DFT results

compound & system & theory & remark & result \\
\hline
Si(111) with a full monolayer of OH in on-top sites & O atom (in Cl2MoO2; bonded to Mo; accepting an H bond from O) of reacted MoO2Cl2 (split into Cl2MoO (on O) and O (on Si)), surface coverage 0.87 nm⁻² & r2SCAN ΔSCF on r2SCAN+rVV10 geometries & not checked against measurements; an idealized termination; other products may be lower & initial-state contribution to the oxygen 1s chemical shift from oxygen bonded to molybdenum in MoO2Cl2 vapour -1.52 eV \\
amorphous oxide with a metal composition of In:Ga:Zn = 1:4:1 & O atom (bonded to 3 Ga at 1.90 to 1.92 Å), no defects, quench #6 & HSE06 on r2SCAN geometries & such values missed their lab check; a learned potential made the glass & ¹⁷O quadrupolar coupling constant C_Q 6.15 MHz \\